First-principles data

r2SCAN gives HfMoO$_{4}$(SeO$_{3}$) (P3) a heat of formation of -2.2 eV per atom.